Computed values

* lutetium sulfide in R3̄, #148: TASK theoretical lowest direct band-gap energy E_dir 3.894 eV
* NbVO₅ in Ama2, #40, +2.4% (001) biaxial strain: r²SCAN ΔE vs. the undeformed cell 3.953 meV atom⁻¹, mean in-plane stress (negative in compression) 1.338 GPa
* Rb₄SnP₂ in R3̄m, #166: r²SCAN-L volume 40.9 Å^3/atom
* LaAl₄ in I4/mmm, #139: PBEsol (remark: without LO-TO splitting) highest optical phonon frequency at Γ 379 cm-1